Computed values

CoAl2(11-20) slab in No. 164, d_slab = 5.5 Å / DFT (PBEsol) / average nearest-neighbor distance 2.369 Å / vertical distance between the film's topmost and bottommost nuclei 4.276 Å / minimum distance between any two atoms 2.321 Å
tellurium-I(10-11) slab, d_slab = 8.4 Å / DFT (PBEsol) / average nearest-neighbor distance 2.755 Å / vertical distance between the film's topmost and bottommost nuclei 8.853 Å / minimum distance between any two atoms 2.653 Å
ZrCuSi2(100) slab in No. 129, d_slab = 3.7 Å / DFT (PBEsol) / average nearest-neighbor distance 2.368 Å / vertical distance between the film's topmost and bottommost nuclei 2.825 Å / minimum distance between any two atoms 2.226 Å
Al2NP(11-20) slab in No. 156, d_slab = 8.7 Å / DFT (PBE) / average nearest-neighbor distance 1.988 Å / vertical distance between the film's topmost and bottommost nuclei 8.070 Å / minimum distance between any two atoms 1.813 Å